First-principles data

## Be2Hg2MgTe5 in I-4m2
revTPSS results
remark: doubtful: it includes the strain energy of another functional's geometry
enthalpy of formation: -0.30 eV/atom

## AgAu2Sc3 in P4/mmm
PBEsol results
atomic volume: 19.1 A^3/atom